Calculated properties

[transition-state theory on HSE06-D3(BJ)//r2SCAN+rVV10] chlorinated (1̄11) surface of monoclinic HfO₂ with terminal and bridging Cl coverages of 2.3 and 6.9 nm⁻², respectively, tricarbonyl(2,3-dimethylbutadiene)ruthenium adsorbed, 1.31 nm² cell, gas at 10 Pa (remark: not checked against measurements; includes the strain of a crowded layer): log10 of the equilibrium fractional coverage by the intact molecule, ignoring reactions (250 °C) = -7.9